Q: What does rSCAN give for cubic MoCoIrGe (space group F-43m)?
A: The density of electronic states g(E) within roughly 0.2 eV on either side of the Fermi level is 0.446 states/eV per atom and the average electron speed at the Fermi level is 3.228 10⁵ m/s.